First-principles data

## AgP15 (space group No. 2)
r2SCAN+rVV10 results
total magnetic moment per atom: 0.00 μB per atom

## RbYS4 (space group No. 125)
r2SCAN+rVV10 results
total magnetic moment per atom: 0.00 μB per atom

## CoTeO4 (space group P21/c)
r²SCAN results
total magnetic moment per atom: 0.00 μB per atom

## ordered Mg1.875Zn0.125GaPN4 (space group No. 1)
r2SCANh results
total magnetic moment per atom: 0.00 μB per atom

## Pt3Ge (space group No. 140)
r²SCAN results
total magnetic moment per atom: 0.00 μB per atom

## Ba4CaPdSi8B4O28 (space group No. 42)
PBE0 results
total magnetic moment per atom: 0.00 μB per atom

## Lu6In5AlO18 (space group No. 8)
r2SCANh results
total magnetic moment per atom: 0.00 μB per atom

## CuHg2InS4 (space group I-4)
r2SCAN+rVV10 results
total magnetic moment per atom: 0.00 μB per atom

## Co3Ru (space group No. 225)
r²SCAN results
total magnetic moment per atom: 1.90 μB per atom

## zincospiroffite (Zn2Te3O8)
r2SCAN+rVV10 results
total magnetic moment per atom: 0.00 μB per atom

## BaCdO2 (space group No. 152)
r²SCAN results
total magnetic moment per atom: 0.00 μB per atom

## Ge5As2Te8 (space group No. 164)
r2SCAN+rVV10 results
total magnetic moment per atom: 0.00 μB per atom

## La4Ru (space group No. 12)
r²SCAN results
total magnetic moment per atom: 0.00 μB per atom

## SrPd2Zn2 (space group I4/mmm)
r2SCAN+rVV10 results
total magnetic moment per atom: 0.00 μB per atom

## FePt2 (space group No. 139)
r²SCAN results
total magnetic moment per atom: 1.30 μB per atom

## ordered Mg0.5Hg0.5F2 (space group No. 36)
r2SCAN+rVV10 results
total magnetic moment per atom: 0.00 μB per atom

## RbKTe2 (space group P-62m)
r2SCAN+rVV10 results
total magnetic moment per atom: 0.00 μB per atom

## MoAs2 (space group No. 12)
r²SCAN results
total magnetic moment per atom: 0.00 μB per atom

## Au4ZnIn2Sn3 (space group No. 156)
r²SCAN results
total magnetic moment per atom: 0.00 μB per atom

## Ca2NCl (space group No. 166)
HSE06 results
total magnetic moment per atom: 0.00 μB per atom

## Sc2OsAl (space group P4/mmm)
r²SCAN results
total magnetic moment per atom: 0.00 μB per atom

## ScIBr2 (space group No. 12)
r2SCAN+rVV10 results
total magnetic moment per atom: 0.00 μB per atom

## ordered Ag2Te0.5Se2.5 (space group No. 1)
r²SCAN results
total magnetic moment per atom: 0.00 μB per atom

## Cs2CaTe2 (space group No. 72)
HSEsol results
total magnetic moment per atom: 0.00 μB per atom